gas-phase dissociative electron attachment e⁻ + Si(nPr)F3 → SiF3⁻ + nPr by PBE0-D3(BJ)//ωB97X-D3(BJ) (remark: not checked against measurements) => thermochemical onset at 0 K 1.75 eV